Crystal, Space group, Method, Calculated bandgap [eV]
monoclinic Cu2Ti3Nb2O12, "C2, No. 5", HSE, 2.0